Calculated properties

At the r2SCAN+rVV10 level, a neutral Si atom on Ga's site in clean GaN(10-10), strained by −3.0% in its plane (1.24 nm² cell) (remark: the reference has a trapped carrier, so it depends on that one's depth) shows a mean length of the Si atom's bonds to the host (in the top atomic layer) of 1.75 Å, a mean length of the Si atom's bonds to the host (in the second atomic layer) of 1.74 Å, a mean length of the Si atom's bonds to the host (in the third atomic layer) of 1.75 Å and a mean length of the Si atom's bonds to the host (in the fourth atomic layer) of 1.76 Å.